First-principles data

r2SCAN+rVV10 gives lanthanum scandate (space group P3m1) a reciprocal of the direction-averaged inverse hole effective mass of 1.991 m_e.
DFT-LDA predicts that TaHfW$_{2}$N$_{4}$ (space group Pmm2) (Pmm2-type order, 44% pairs of dissimilar atoms) has a density of states N(E) averaged over approximately E$_{F}$ ± 0.4 eV of 0.270 states/eV per atom.
MACE-MPA-0 (machine-learned potential) gives NiAs-type titanium(II) sulfide an energy relative to the R$\bar{3}$m phase of -77.18 meV atom⁻¹.
DFT (PBEsol) gives TaHf2C3 (space group P-3m1) an atomic volume of 11.7 Å³/atom.
DFT (PBEsol) gives ordered Hf$_{0.25}$Zr$_{0.75}$S$_{2}$ (space group Amm2) (remark: doubtful) a reciprocal of the direction-averaged inverse hole effective mass of 0.347 m_e.
In experiments on SiC (P63mc), a = 3.08 Å (2H, approximate value) and the density is 3.2 g/cm³ (2H wurtzite, single crystal, X-ray density, X-ray diffraction). DFT (PBE) gives 2H-silicon carbide a lattice constant a of 3.091 angstrom, a lattice constant c of 5.072 angstrom, a density ρ of 3.174 g cm⁻³, an average nearest-neighbor distance of 1.892 angstrom, a min. Si–1NN distance of 1.892 angstrom and a maximum first-shell Si–neighbour separation r$_{max}$ of 1.906 angstrom.
SCAN predicts that a sheet of CuI has a heat of formation of -0.27 eV atom⁻¹.
PBE+D3(BJ) predicts that Zn$_{2}$NCl (space group P3m1) has an atomic volume of 16.6 Å³/atom.